DFT results

TaZrTe2S2 (P2/m) by DFT-PBEsol (remark: doubtful: it includes the strain energy of another functional's geometry) => formation enthalpy -0.94 eV atom⁻¹
Ga₂SrH₂ (#164), tantalum replacing strontium, 1 in 8 by DFT-PBE => electronic DOS in a window of about ±0.4 eV centered on the Fermi energy 0.169 states/eV per atom